{"compound": "NdAuAl", "space_group": "Pnma", "method": "r2SCAN meta-GGA", "distance between the nearest gold and aluminum atoms [Å]": 2.66, "distance between the nearest neodymium and gold atoms [Å]": 3.11}
{"compound": "triclinic C₈H₁₄Cl₅InN₆O₃", "space_group": "P1̄", "method": "r2SCAN+rVV10", "distance between the nearest indium and oxygen atoms [Å]": 2.35}